Simulation summary

Ca₂PtSrY (P4/mmm, tetragonal) | r2SCAN meta-GGA | principal EFG component Vzz at the Sr site 1.62 ×10²¹ V/m² | Sr-site field-gradient asymmetry parameter 0.00 | magnitude of CQ(Sr) 12.0 MHz | highest ν_NQR(Sr) 2.00 MHz | principal EFG component Vzz at the Ca site -5.38 ×10²¹ V/m² | Ca-site field-gradient asymmetry parameter 0.06
C₂H₁₄Mn₂N₂O₁₀P₂ (P1, triclinic) | r2SCAN+U+rVV10 | heat of formation -1.3 eV per atom
In₄K (I4/mmm, tetragonal) | r2SCAN meta-GGA | heat of formation -0.2 eV per atom
Al₃CoSc₃Si₂ (P-62m, hexagonal) | r2SCAN meta-GGA | L* (CIELAB colour) 76 | CIELAB a* (+ red, − green) 2 | b* coordinate in CIELAB colour space -3 | CIE 1976 a,b chroma 3
Cs₃F₈Ta (P6₃mc, hexagonal) | r2SCAN meta-GGA | volume per atom 20 Å3/atom
BaCuLaS₃ (Pnma, orthorhombic) | r2SCAN+rVV10 shifted to the HSE06 gap | refractive index n (λ → ∞) 2.43 | ε∞ 5.92 | n at 589 nm 2.60 | Δn(λ → ∞) 0.089 | birefringence (λ = 589 nm) 0.092 | direct optical absorption onset E_onset at 1 μm⁻¹ 2.50 eV
Mn2HfSe4 (P4122) | r2SCAN shifted to the HSE06 gap | ordinary index no at 589 nm (E ⊥ c) 3.31 | index of refraction along c at a wavelength of 589 nm 3.29
FePt₅Rh₂ (Fmmm, orthorhombic) | r2SCAN meta-GGA | density of states at the Fermi energy including spin-orbit interaction 1.03 per eV per atom | E_coh with spin-orbit coupling 5.23 eV per atom
Y3CrS6 (Pnnm) | r2SCAN meta-GGA | volume per atom 20 Å3/atom
Ba2CaSn2 (C2/m) | r2SCAN meta-GGA | C46 0.0 GPa
Au₃MgSn₄Sr₂ (P-4m2, tetragonal) | r2SCAN meta-GGA | density of states at the Fermi energy 0.35 per eV per atom
MgRhAuZn (F-43m) | r2SCAN meta-GGA | density of states at the Fermi energy including spin-orbit interaction 0.56 per eV per atom